Calculated properties

PtAg6 (space group I4/mmm, #139) / EAM (force field) / stiffness matrix element C44: 47.67 GPa / Poisson's ratio (Voigt–Reuss–Hill average): 0.358 / longitudinal sound speed in the polycrystalline material: 3.657 km s⁻¹ / shear sound speed (polycrystalline): 1.720 km s⁻¹ / elastic Debye temperature θD: 226.2 K
Ba2OTe (space group P4/nmm), -1% biaxial strain in the (001) plane / PBEsol / optical absorption threshold at 10 per micron: 2.744 eV / reflectivity at 589 nm: 22.53 % / index of refraction n for 589 nm light: 2.795 / extinction coefficient κ (λ = 589 nm): 0.174 / index of refraction n for 193 nm light: 1.810 / extinction coefficient κ (λ = 193 nm): 1.946
Mn2Ga2S5 (space group P63/mmc, #194), in the Co2Ga2S5 lattice / r2SCAN+rVV10 / DOS near EF (about ±0.4 eV): 0.133 states/eV per atom / spin polarization near the Fermi level: 27.07 % / maximum spin magnetic moment on a single atom: 4.337 μ_B
H4SnNBr3 (space group R3, #146) / MACE-MPA-0 (machine-learned potential) / E_form: -0.8 eV/atom
AgC4N3 (space group Ima2, #46), -0.8% equibiaxial strain in (010) / rev-vdW-DF2 / harmonic average of the effective mass of holes over crystal directions: 2.323 m_e / ΔE vs. the undeformed cell: 0.394 meV/atom / half-trace of the in-plane stress tensor (compression negative): -0.493 GPa
SrGeCl6 (space group R-3m, #166) / PBEsol / average volume per atom: 29 Å³ per atom
Fe2VCSn (space group P4/mmm, #123) / PBEsol (remark: not the ground state) / E_form: -0.1 eV/atom
Zr2Nb2Ge3 (space group C2/m, #12) / PET-OMAD-S (machine-learned potential) / average volume per atom: 18 Å³ per atom
Zr3Pt3Ge2Si (space group P-62m, #189) / HSE06 / average volume per atom: 17 Å³ per atom
C12H30I4N2 (space group C2/m, #12), at 3 gigapascals / HLE17 / calculated Eg^dir: 2.106 eV
Ga2SiO5 (space group Pnma, #62), at 6 gigapascals / GFN1-xTB (tight binding) / average volume per atom: 12 Å³ per atom
LaZrN2 (space group R-3m) / r2SCAN / DOS near EF (about ±0.2 eV): 0.265 states/eV per atom / avg. Fermi velocity vF: 7.433 10⁵ m/s
Ba2CuAs2 (space group Cmc21, #36) / r2SCAN / DOS near EF (about ±0.2 eV): 0.612 states/eV per atom
WHfS2Te2 (space group P-3m1), -1% biaxial strain in the (0001) plane / r2SCAN+D3(BJ) / cell parameter a: 3.282 Å / c-axis length: 28.15 Å / density: 8.620 g/cm3 / average nearest-neighbour interatomic distance: 2.666 Å / shortest Hf–X distance (X in the first shell): 2.900 Å / maximum distance from Hf to its first-shell neighbors: 2.900 Å
NaTlZn2P2 (space group P-3m1, #164) / PBEsol / stiffness matrix element C13: 18.47 GPa / stiffness matrix element C33: 47.41 GPa / stiffness matrix element C44: 17.73 GPa / Poisson's ratio (Voigt–Reuss–Hill average): 0.251 / longitudinal sound speed in the polycrystalline material: 3.930 km s⁻¹ / shear sound speed (polycrystalline): 2.267 km s⁻¹
C4H6O2S2 (space group P-1), at 6 GPa / DD-r2SCANH / calculated Eg^dir: 4.817 eV